Calculated properties

* tetragonal Na2BaO (I4/mmm, no. 139): DFT (r2SCAN) density 2.86 g/cm3, energy relative to the most stable decomposition products 46 meV atom⁻¹, energy of cohesion 3.09 eV atom⁻¹, DOS at the Fermi level 0.22 per eV per atom
* ZnGaAsS (R3m): DFT (r2SCAN) density 4.73 g/cm3, energy relative to the most stable decomposition products 40 meV atom⁻¹, energy of cohesion 3.21 eV atom⁻¹
* hexagonal ditungsten trinitride (P-62m, no. 189): DFT (r2SCAN) density 12.16 g/cm3, energy of cohesion 6.49 eV atom⁻¹, DOS at the Fermi level 0.117 per eV per atom
* orthorhombic SrHfF6 (Cmme, no. 67), NM calculation: DFT (r2SCAN) density 5.81 g/cm3, energy of cohesion 5.87 eV atom⁻¹
* tetragonal Cs4MnO4 (I-4, no. 82): r²SCAN+U density 4.76 g/cm3
* rhombohedral Sc5S4Cl2 (R-3m, no. 166): DFT (r2SCAN) density 3.29 g/cm3, energy relative to the most stable decomposition products 18 meV atom⁻¹, energy of cohesion 5.29 eV atom⁻¹, DOS at the Fermi level 0.67 per eV per atom
* monoclinic Ag2MgSiTe4 (Pc, no. 7): DFT (r2SCAN) density 5.16 g/cm3, energy relative to the most stable decomposition products 3 meV atom⁻¹, energy of cohesion 3.00 eV atom⁻¹
* orthorhombic MgCoB4 (Cmmm, no. 65): DFT (r2SCAN) density 4.17 g/cm3, energy relative to the most stable decomposition products 8 meV atom⁻¹, energy of cohesion 5.42 eV atom⁻¹, DOS at the Fermi level 0.13 per eV per atom
* NbV5Si2 (P-4m2): DFT (r2SCAN) density 6.23 g/cm3, energy of cohesion 5.35 eV atom⁻¹, DOS at the Fermi level 1.064 per eV per atom
* Re2SiP2 (P-4c2): DFT (r2SCAN) density 10.91 g/cm3, energy relative to the most stable decomposition products 143 meV atom⁻¹, energy of cohesion 5.59 eV atom⁻¹
* trigonal nickel gallium sulfide (P-3m1, no. 164): r²SCAN+rVV10 density 3.99 g/cm3, energy relative to the most stable decomposition products -21 meV atom⁻¹
* Li2LuCu2Te4 (R-3m): r²SCAN+D4 density 6.40 g/cm3, energy relative to the most stable decomposition products 33 meV atom⁻¹, DOS at the Fermi level 0.37 per eV per atom
* tetragonal Tc4GeSi (P4/mmm, no. 123): DFT (PBEsol) density 10.16 g/cm3, energy relative to the most stable decomposition products 3 meV atom⁻¹, DOS at the Fermi level 0.50 per eV per atom
* orthorhombic ZnMn2O3 (Imm2, no. 44): r²SCAN+U density 4.84 g/cm3, energy relative to the most stable decomposition products 16 meV atom⁻¹
* TlSn4 (P-3m1): DFT (r2SCAN) density 6.56 g/cm3, energy of cohesion 2.90 eV atom⁻¹, DOS at the Fermi level 0.403 per eV per atom
* monoclinic LiCu3Ti2O6 (C2/m, no. 12): r²SCAN+U density 4.83 g/cm3, energy relative to the most stable decomposition products -13 meV atom⁻¹
* tetragonal K15NaNi8O16 (P4/mmm, no. 123): r²SCAN+U density 2.87 g/cm3, energy relative to the most stable decomposition products 11 meV atom⁻¹
* rhombohedral ZnSi8S (R3m, no. 160): DFT (r2SCAN) density 2.65 g/cm3, energy relative to the most stable decomposition products 62 meV atom⁻¹, energy of cohesion 4.31 eV atom⁻¹
* cubic LiHoS2 (Fd-3m, no. 227): r²SCAN+rVV10 density 4.91 g/cm3, energy relative to the most stable decomposition products -60 meV atom⁻¹
* cubic LaInSe2 (Fd-3m, no. 227): r²SCAN+rVV10 density 5.49 g/cm3, energy relative to the most stable decomposition products 118 meV atom⁻¹, energy of cohesion 4.59 eV atom⁻¹
* monoclinic CaHgO2 (C2/m, no. 12): r²SCAN+rVV10 density 6.96 g/cm3, energy relative to the most stable decomposition products -91 meV atom⁻¹, energy of cohesion 4.12 eV atom⁻¹
* hexagonal Na3Nb2VTe6 (P6_3/mcm, no. 193): r²SCAN+rVV10 density 5.84 g/cm3, energy of cohesion 3.80 eV atom⁻¹
* orthorhombic CsCr3O8 (Pnma, no. 62): r²SCAN+U density 3.73 g/cm3, energy relative to the most stable decomposition products 6 meV atom⁻¹
* tetragonal Cu2ZnSiTe4 (I-4, no. 82): r²SCAN+rVV10 density 5.80 g/cm3, energy of cohesion 3.31 eV atom⁻¹ [observed: Cu2ZnSiTe4 (tetragonal): density 5.795 g/cm³ (from X-ray cell)]
* trigonal CuW2N3 (P-3m1, no. 164): DFT (r2SCAN) density 12.22 g/cm3, energy relative to the most stable decomposition products 131 meV atom⁻¹, energy of cohesion 6.03 eV atom⁻¹
* rhombohedral GdFeNi2 (R-3m, no. 166): DFT (r2SCAN) density 9.16 g/cm3, energy relative to the most stable decomposition products 14 meV atom⁻¹, energy of cohesion 4.74 eV atom⁻¹, DOS at the Fermi level 0.56 per eV per atom
* LiNbO2 (P63/mmc): DFT (r2SCAN) density 5.75 g/cm3, energy relative to the most stable decomposition products -117 meV atom⁻¹, energy of cohesion 6.02 eV atom⁻¹
* tetragonal AgO2 (P4_2/mnm, no. 136): DFT (r2SCAN) density 6.70 g/cm3, energy relative to the most stable decomposition products 384 meV atom⁻¹, energy of cohesion 2.58 eV atom⁻¹, DOS at the Fermi level 0.35 per eV per atom
* cubic Ga3GeO6 (Ia-3, no. 206): DFT (r2SCAN) density 6.04 g/cm3, energy relative to the most stable decomposition products 229 meV atom⁻¹, energy of cohesion 4.69 eV atom⁻¹, DOS at the Fermi level 0.17 per eV per atom
* tetragonal ZnVN2 (I-42d, no. 122): DFT (r2SCAN) density 5.25 g/cm3, energy relative to the most stable decomposition products 99 meV atom⁻¹, energy of cohesion 4.62 eV atom⁻¹
* cubic Ba2YFeO6 (Fm-3m, no. 225): r²SCAN+U density 6.21 g/cm3
* monoclinic Li2Ba6AgRe3N12 (P2_1/m, no. 11): DFT (r2SCAN) density 6.57 g/cm3, energy relative to the most stable decomposition products 5 meV atom⁻¹, energy of cohesion 4.97 eV atom⁻¹